Calculated properties

reaction Ru(C2H5)Cp(CO)2* → Ru(C2H5)(CO)2* + (Cp)* on Ru(0001) precovered with 10.1 O per nm², lateral cell area: 1.59 nm² | harmonic transition-state theory on rev-vdW-DF2 (remark: this method missed its lab check on clean surfaces' barriers; a lower path may have been missed; DFT didn't follow the whole path; may be too fast, as any rise to the separated fragments isn't counted) | log10 kf(200 °C) in s⁻¹ -3.2 | log10 kf(300 °C) in s⁻¹ 0.0 | log10 kf(400 °C) in s⁻¹ 2.3 | decadic logarithm of the reactive sticking coefficient at 300 °C in the absence of blocking by the layer -9.7
dissociation step *O2 → 2 *O on the (100) facet of HfN terminated by both Hf and N | harmonic transition-state theory on r2SCAN+rVV10//rev-vdW-DF2 (remark: the same calculation in rev-vdW-DF2 missed its lab check on barriers; no saddle was found on the path) | log10 kf(200 °C) in s⁻¹ 13.0 | log10 kf(300 °C) in s⁻¹ 13.1 | log10 kf(400 °C) in s⁻¹ 13.1 | base-10 logarithm of the per-site reverse rate constant in s⁻¹ at 300 °C and unit coverages -17.2 | log10 of the reactive sticking coefficient at 300 °C 0.0
C6H6(a) + O(a) → cyclo[CCHCHCHCHCH](a) + OH(a) step on the Rh(100) slab | harmonic transition-state theory on RPBE//rev-vdW-DF2 | log10 of the forward reaction rate per site in s⁻¹ at unit coverages and 200 °C -0.6 | log10 of the forward reaction rate per site in s⁻¹ at unit coverages and 300 °C 1.6 | log10 of the forward reaction rate per site in s⁻¹ at unit coverages and 400 °C 3.1 | base-10 logarithm of the per-site reverse rate constant in s⁻¹ at 300 °C and unit coverages 8.8
dissociation of adsorbed Ir(CH2CHCH2)(CO)3 into adsorbed Ir(CH2CHCH)(CO)3 and H on H-precovered Ir(211) (5.5 H atoms per nm²), lateral cell area: 1.82 nm² | harmonic transition-state theory on optB88-vdW//rev-vdW-DF2 (remark: the same calculation in rev-vdW-DF2 missed its lab check on clean surfaces' barriers; an adsorbed state may be short-lived; it may split as it lands; may be too fast, as any rise to the separated fragments isn't counted) | log10 kf(200 °C) in s⁻¹ 5.4 | log10 kf(300 °C) in s⁻¹ 6.8 | log10 kf(400 °C) in s⁻¹ 7.7
reaction AlH3(N(CH3)3)* → AlH2(N(CH3)3)* + H* on Al/Ni-terminated NiAl(110) precovered with 1.2 iPr-dad per nm², 1.64 nm² cell, iPr-dad: 1,4-diisopropyl-1,4-diazabutadiene | harmonic transition-state theory on RPBE//rev-vdW-DF2 (remark: may be too fast, as any rise to the separated fragments isn't counted) | log10 kf(200 °C) in s⁻¹ 12.4 | log10 kf(300 °C) in s⁻¹ 12.6 | log10 kf(400 °C) in s⁻¹ 12.7 | decadic logarithm of the reactive sticking coefficient at 300 °C in the absence of blocking by the layer -4.7
reaction ZrF* + H* → Zr* + HF* on Al-terminated D023-ZrAl3(110) | harmonic transition-state theory on optB88-vdW//rev-vdW-DF2 (remark: the same calculation in rev-vdW-DF2 missed its lab check on barriers; the saddle is only one stage's, and another may be higher; DFT didn't follow the whole path) | log10 of the forward reaction rate per site in s⁻¹ at unit coverages and 200 °C -16.4 | log10 of the forward reaction rate per site in s⁻¹ at unit coverages and 300 °C -11.2 | log10 of the forward reaction rate per site in s⁻¹ at unit coverages and 400 °C -7.6 | base-10 logarithm of the per-site reverse rate constant in s⁻¹ at 300 °C and unit coverages 12.5
the reaction CH3CH2CH2CH3* → CH3CH2CH2CH2* + H* on Al/Ru-terminated RuAl(110) | harmonic transition-state theory on rev-vdW-DF2 (remark: this method missed its lab check on barriers) | log10 kf(200 °C) in s⁻¹ 6.6 | log10 kf(300 °C) in s⁻¹ 7.5 | log10 kf(400 °C) in s⁻¹ 8.2 | base-10 logarithm of the per-site reverse rate constant in s⁻¹ at 300 °C and unit coverages 6.3 | log10 of the reactive sticking coefficient at 300 °C -2.6
reaction SiHCl3* → SiHCl2* + Cl* on Si-terminated tetragonal MoSi2(112) precovered with 8.1 CO per nm², lateral cell area: 1.24 nm² | harmonic transition-state theory on r2SCAN+rVV10//rev-vdW-DF2 (remark: the same calculation in rev-vdW-DF2 missed its lab check on clean surfaces' barriers; the surface itself rearranges; the layer rearranges into a lower form than its reference; an adsorbed state may be short-lived; the layer has a lower arrangement that the search missed; the barrier may be too high, as the path starts above the reactants' lowest state; counts from the reactant's rearranged layer; the top may be too high, as its layer is in a higher form than the reactant's; may include a further rebuilding of the surface; a lower path, on which other bonds change too, may exist; may be too fast, as any rise to the separated fragments isn't counted) | log10 kf(200 °C) in s⁻¹ -9.5 | log10 kf(300 °C) in s⁻¹ -5.7 | log10 kf(400 °C) in s⁻¹ -3.1
reaction Mo(PhEt)2* → Mo(PhEt)* + PhEt* on Mo(110) precovered with 4.6 O per nm², 1.75 nm² cell, PhEt: ethylbenzene | harmonic transition-state theory on optB88-vdW//rev-vdW-DF2 (remark: the same calculation in rev-vdW-DF2 missed its lab check on clean surfaces' barriers; the path may rise further; only an estimate, as no saddle converged; may be too fast, as any rise to the separated fragments isn't counted) | log10 kf(200 °C) in s⁻¹ 3.1 | log10 kf(300 °C) in s⁻¹ 4.7 | log10 kf(400 °C) in s⁻¹ 5.8